Computed values

HSE06 gives the complex formed by Ba on the Hf site and S on the O site (Ba$_\text{Hf}$–S$_\text{O}$) in monoclinic hafnium oxide (charge -1, spin 1/2, on the O site with 3 Hf at a mean 2.08 Å, about C1 symmetry, nucleus: O with 3 Hf at 2.10 to 2.15 Å, 2.54 Å from the atom with the most spin) (remark: this charge is never the stable one) a net p spin on the atom (in its PAW sphere) of 0.036 electrons. r²SCAN gives Ge on the Si site (Ge$_\text{Si}$) in sinoite (disilicon dinitride oxide) (charge -2, atom: O with 1 Si at 1.60 Å and 1 Ge at 1.83 Å, 1.8 Å from the defect) (remark: metastable, as the same atoms form a lower defect) a Bader charge of O (ground state) of -1.50 e and a change in the Bader charge of O (from the perfect crystal) of 0.15 e. HSE06 gives Ga on the Bi site (Ga$_\text{Bi}$) in paraguanajuatite (bismuth selenide) (each chemical potential set to the energy per atom of the pure element) (remark: not checked against measurements) a formation energy with Fermi level in mid gap of -0.19 eV, a most stable charge with Fermi level in mid gap of 0.00 e and a formation energy with Fermi level at valence band top (charge 0) of -0.19 eV. transition-state theory on HSE06-D3(BJ)//r2SCAN+rVV10 predicts that the reaction Si-H* + B(OiPr)3 → Si-B(OiPr)2* + iPrOH (ligand exchange on a hydrogen-ended surface) on Si(100)-(2×1), with one H on each dimer atom (1.18 nm² cell) (remark: not checked against measurements) has a log10 of the rate constant of crossing the barrier in s⁻¹ (from the adsorbed state, 100 °C) of -14.5, a log10 of the rate constant of crossing the barrier in s⁻¹ (from the adsorbed state, 200 °C) of -8.7, a log10 of the rate constant of crossing the barrier in s⁻¹ (from the adsorbed state, 300 °C) of -4.9 and a log10 of the rate constant of crossing the barrier in s⁻¹ (from the adsorbed state, 400 °C) of -2.3. r²SCAN predicts that Cl bound to the Nb vacancy in diniobium nitride (P$\bar{3}$1m, no. 162) (Cl adjacent to 5 Nb and 4 N) has a shortest Cl-Nb distance of 2.43 Å, a shortest Cl-N distance of 2.58 Å and a distance of Cl from the nearest ideal Nb site (a vacated one) of 1.01 Å. r2SCAN on HSE06 geometries gives the complex formed by B on the Ga site and Cd on the Ga site (B$_\text{Ga}$–Cd$_\text{Ga}$) in wurtzite gallium nitride (P6$_{3}$mc, no. 186) (charge 0, spin 1/2, about C1 symmetry, nucleus: Ga with 4 N at 1.91 to 2.04 Å, 2.04 Å from the atom with the most spin) a quadrupole coupling eQVzz/h of ⁶⁹Ga of 21.2 MHz and a net spin on the atom (in its Voronoi cell) of -0.006 electrons. HSE06-D3(BJ)//r2SCAN+rVV10 predicts that the etch step *AsH + HCl(g) → Cl (on 1 Ga) + *AsH-H (HCl splitting its H-Cl bond) on fully OH- and H-capped GaAs(110), with one OH atop each uppermost Ga and one H atop each uppermost As (surface unit cell of 1.35 nm²) (remark: not checked against measurements; the surface is metastable, as it has a lower form) has a reaction energy (from the separated reactants to the product) of -0.05 eV. HSE06 on r2SCAN geometries predicts that a Zn atom (with a share of the trapped electrons; neighbours O at 1.98, 2.02 and 2.06 Å; nearest metal In at 2.71 Å; 1.79 Å from the defect) at an O vacancy with one H 3.9 Å away (charge -1; as H on metal; the missing O was bonded to 1 In and 3 Zn; the metals nearest to the vacant site are In at 1.7 Å, Zn at 1.8 Å, In at 2.4 Å, In at 2.5 Å and Zn at 3.2 Å) in amorphous In-Zn oxide (In:Zn = 1:2) (remark: such values missed their lab check; a learned potential made the glass; it may ionize in a larger cell; metals trap two of the electrons, and in HSE06 such forms are almost never as stable as charge +1; includes a lasting rearrangement of the glass) has a quadrupole coupling C_Q of ⁶⁷Zn of -13.3 MHz and a field-gradient asymmetry η of 0.56. r2SCAN+rVV10 predicts that α-quartz SiO2(10-10) with 7.6 vicinal silanols per nm², after adsorbing 1.5 HF per nm² (surface unit cell of 1.31 nm²) (remark: from a provisional projection) has a mean H-O ICOHP (added H bonded to 1 O) of -9.35 eV and a mean H-O bond order ICOBI (added H bonded to 1 O) of 0.80. DD-r2SCAN predicts that C on the O site (C$_\text{O}$) in hexagonal lanthanum oxide (net spin moment: 1 μB for charge +5, 0 μB for charge +4, metastable defect configuration for charge +4) (remark: one charge is never the lowest (negative U); an unsure charge correction) has a mass-weighted displacement ΔQ between the charge states (+5/+4) of 2.76 amu^½ Å and a largest displacement of an atom between the charge states (+5/+4) of 0.24 Å. PBEsol with spin-orbit coupling gives the NbOI$_{2}$-type TiOBr$_{2}$ monolayer (polar initial guess, then relaxed) (remark: not checked against measurements) a valence band maximum relative to the vacuum above (at 0.09 of the way from Γ to Y) of -6.647 eV and a conduction band minimum relative to the vacuum above (at Γ) of -5.384 eV. r2SCAN+rVV10 predicts that a short-circuited TiN(111)/Hf$_{0.5}$Zr$_{0.5}$O$_{2}$(001)/TiN(111) capacitor with a polar Pca2_1 film and N-terminated electrodes (8 cation planes thick, ordered alloy, rock-salt TiN strained to the film, abrupt single-domain model, polarization relative to cubic fluorite, 1/2 O removed per outermost cation at the top interface, polarized toward the top interface) (remark: not checked against measurements) has a mean out-of-plane polar cation-anion offset in the bulk of 0.29 Å. PBEsol ΔSCF on r2SCAN geometries gives an O atom (bonded to 1 Si at 1.63 Å, 1 Hf at 2.04 Å and 1 Ti at 2.07 Å; bonded to the added Si; 2.0 Å into the monoclinic HfO2(001) from the electrode's outer plane) at Si on Hf's site (2.9 Å into the monoclinic HfO2(001) from the electrode's outer plane) in a stack of monoclinic HfO2(001) between Ti3AlC(001) electrodes (remark: atoms' shifts narrowly missed their lab check; one small model of the interface; the stack's own moments are left out) a core-level O 1s binding-energy shift (relative to the same atom without the defect) of 0.99 eV, an initial-state part of the O 1s shift (relative to the same atom without the defect) of 0.43 eV and a final-state (screening) part of the O 1s shift (relative to the same atom without the defect) of 0.56 eV. PBEsol predicts that the band of the symmetric Ti-O stretch of O bonded to three Ti (the higher in wavenumber of 2 such; one mode per cell) on TiN(111), with a full layer of O in the places of the next N (0.9 nm² cell) (remark: an idealized termination) has a mean length of the stretching bonds of 1.958 Å. RPBE//r2SCAN+rVV10 gives the reaction SnH3* → SnH2* + H* (decomposition of an adsorbed fragment; the group's H moves to a surface Si atom that is three or more bonds from its site, and its Sn atom bonds to a surface Si atom that is two bonds from its site) at the two atoms of one dimer (Si-SnH3 and Si-H) on otherwise clean Si0.5Ge0.5(001)-2×1, strained to the lattice of Si (−2.0%) (2.36 nm² cell) (remark: r2SCAN+rVV10 missed its lab check on barriers; a state with two lone dangling bonds may have a lower, spin-polarized form; one random arrangement of the alloy) an activation barrier of 0.45 eV and a reverse barrier of 1.19 eV. r²SCAN predicts that non-polar orthorhombic (Pbcn) Hf0.5Zr0.5O2 with N on 1.56% of the anion sites and F on 1.56% of the anion sites (zero external stress, random alloy modelled by one Hf$_{16}$Zr$_{16}$O$_{62}$NF SQS) (remark: not checked against measurements) has an energy relative to the polar Pca21 phase of 54.9 meV per formula unit. RPBE//rev-vdW-DF2 gives the reaction 5 MoI4(g) + 3 SiHCl3(g) + 3 H2(g) → Mo5Si3(s) + 10 I2(g) + 9 HCl(g) (remark: this method missed its lab check, putting depositions too far uphill) an electronic reaction energy of 9.73 eV, a reaction free energy with each gas at 1 bar (200 °C) of 5.28 eV, a reaction free energy with each gas at 1 bar (300 °C) of 4.40 eV and a reaction free energy with each gas at 1 bar (400 °C) of 3.54 eV. r2SCAN ΔSCF on r2SCAN+rVV10 geometries predicts that a Cl atom (in Cl2HSi; bonded to Si; one of 2 alike) of reacted SiHCl3 (split into Cl2HSi (on O) and Cl (on Al)) on amorphous Al$_{2}$O$_{3}$ bearing 7.2 fluorine atoms per square nanometer (coverage = 0.90/nm2) (remark: not checked against measurements; one small patch, and a learned potential made the glass; the surface is metastable, as it has a lower form; other products may be lower) has a core-level Cl 2p3/2 binding-energy shift (relative to Cl bonded to Si in gaseous SiHCl3) of -0.47 eV, an initial-state part of the Cl 2p3/2 shift (relative to Cl bonded to Si in gaseous SiHCl3) of 0.40 eV and a final-state (screening) part of the Cl 2p3/2 shift (relative to Cl bonded to Si in gaseous SiHCl3) of -0.87 eV. DD-PBE0 on HSE06 geometries gives the complex formed by Mg on the Ga site and Zn on the Ga site (Mg$_\text{Ga}$–Zn$_\text{Ga}$) in monoclinic gallium oxide (S = 1/2 center of charge -1 and roughly C1 symmetry, on one Ga site coordinated by 4 O at 1.84 Å on average and another by 6 O at 2.00 Å on average) a net spin on all the Ga atoms of -0.01 electrons, a net spin on all the Mg atoms of 0.00 electrons, a net spin on all the O atoms of 1.01 electrons and a net spin on all the Zn atoms of 0.00 electrons. transition-state theory on r2SCAN+rVV10 gives one H2O molecule in amorphous phase of La$_{2}$Si$_{2}$O$_{7}$ (remark: not checked against measurements; a learned potential made the glass; for the intact gas, which may also react with the glass; uncertain by an order of magnitude or more; a real film may be far more permeable; in some cells what the saddle joins is unconfirmed, or the barrier is only a lower bound for its path, or a lower path may be missing) a log10 of the permeability in mol/(m s Pa) (dilute gas, 200 °C, median over 5 cells) of -24.7, a log10 of the permeability in mol/(m s Pa) (dilute gas, 400 °C, median over 5 cells) of -22.3 and a log10 of the permeability in mol/(m s Pa) (dilute gas, 900 °C, median over 5 cells) of -19.7. HSE06 gives interstitial O near the interface of SiO2 on Si0.5Ge0.5(001) strained to Si (0.9 Å into the Si0.5Ge0.5 from interface 2, bonded to 2 Si at charge 0, bonded to 2 Si at charge -2) (remark: one site in one model; its depth differs with its charge) a net spin moment (charge state -2) of 0.00 μB, a length of the O atom's shortest bond, to Si (charge state -2) of 1.601 Å and an intrinsic atomic orbital (IAO) charge of the O atom (charge state -2) of -0.94 e. harmonic transition-state theory on rev-vdW-DF2 gives the reaction Al(C2H5)3* → Al(C2H5)2* + C2H5* on Al-terminated γ-TiAl(110) precovered with 7.3 Br per nm² (1.37 nm² surface supercell) (remark: this method missed its lab check on clean surfaces' barriers; the layer has a lower arrangement that the search missed; the saddle has no imaginary mode on a rigid slab; the surface itself rearranges; may include a further rebuilding of the surface; any barrier to entering the layer is left out; the saddle is mainly another motion than the bond's breaking; may be too fast, as any rise to the separated fragments isn't counted) a log10 of the reaction probability per collision from the gas (300 °C, if the layer doesn't block it) of 0.0. PBEsol predicts that a rutile cell of 16 TiO$_{2}$ formula units in which 1 Er and 1 Ta occupy Ti sites (minimum-energy configuration among those examined, no residual stress, sp. gr. Cm, rutile parent-cell axes (a ≤ b)) (remark: not checked against measurements; the rutile cell can't hold a distortion that may lower it; functionals disagree on how polar it is; undoped rutile TiO2 comes out much too soft; includes local shifts around the defects) has a mean polar displacement of Ti along a of 0.004 Å, a mean polar displacement of Ti along b of 0.004 Å, a mean polar displacement of Ti along c of 0.072 Å and an ionic polarization from formal charges of 13.0 μC/cm². rev-vdW-DF2 predicts that the reaction Al(dmap)* → Al* + dmap* on Al-terminated θ-CuAl2(001) precovered with 2.7 dmap per nm² (1.83 nm² cell, dmap: 1-dimethylamino-2-propoxide) (remark: this method missed its lab check on clean surfaces' barriers; the surface itself rearranges; the layer rearranges into a higher form than its reference, and a lower one may exist; the search may have missed a lower arrangement of the layer; only an estimate, as no saddle converged) has an activation barrier from the adsorbed reactant of 0.84 eV.